Formula  Space group  Case  Method  Remark  Result
Hf2Hg  I4/mmm  r2SCAN structure  r2SCAN+SOC  the lattice has imaginary phonons at 295 K in one or more functionals  mean Fermi velocity v$_F$ 4.62 ×10⁵ m/s
Au  Fm$\bar{3}$m  interstitial N ($\mathrm{N_{i}}$)  PBEsol + defect scattering theory  -  residual resistivity per atomic percent in the dilute limit 9.79 μΩ cm per at.%
MoP  P-6m2  free-standing 0.84 nm thick (10-10) film, 6 atomic layers, unlike faces with the top one P-terminated, with 9.7 N atoms/nm² adsorbed in an ordered layer on the top face  RPBE on rescaled r2SCAN geometries  -  density of states at the Fermi energy per conductor atom 0.406 states/(eV atom)
gas-phase dissociative electron attachment e⁻ + SeMe(iPr) → Se(iPr) + CH3⁻  -  -  B2GP-PLYP-D3(BJ)//ωB97X-D3(BJ)  not checked against measurements  thermochemical onset at 0 K 2.62 eV